crystal, symmetry, system, functional, average volume per atom [Å³ per atom]
MgCd3SeTe3, P3m1, "ε_[11-20] = +0.75%, uniaxial", HSEsol, 32.3